DFT results

With DFT-LDA, we obtain for TiHfSr2O6 (I4/m, tetragonal) a cell volume per atom of 12 Å³/atom. Calculations on SnZnO3 (C2/m, monoclinic) with r²SCAN yield a cell volume per atom of 12 Å³/atom. With r²SCAN, we obtain for CuCr3C (Pm-3m, cubic) a cell volume per atom of 11 Å³/atom. With PET-MAD-S 1.6 (machine-learned potential), we obtain for Li7Ag2N3 (R-3m) a cell volume per atom of 12 Å³/atom.